Simulation summary

Co7Mn [P4/mmm]
functional: PBEsol+DMFT
largest screened d-shell local moment in the paramagnetic phase: 1.781 Bohr magnetons
instantaneous d-shell moment (maximum over sites): 2.642 Bohr magnetons

MoSTe [P-6m2], Br substituting for Te, 1 in 8
functional: PBEsol+DMFT
largest screened d-shell local moment in the paramagnetic phase: 0.117 Bohr magnetons
instantaneous d-shell moment (maximum over sites): 1.777 Bohr magnetons

L12 Ni3Sn
functional: PBEsol+DMFT
largest screened d-shell local moment in the paramagnetic phase: 0.087 Bohr magnetons
instantaneous d-shell moment (maximum over sites): 0.986 Bohr magnetons

copper(II) tantalate [Imm2], Ag replacing Cu, substitution level 1/4
functional: PBEsol+DMFT
largest screened d-shell local moment in the paramagnetic phase: 0.843 Bohr magnetons
instantaneous d-shell moment (maximum over sites): 0.948 Bohr magnetons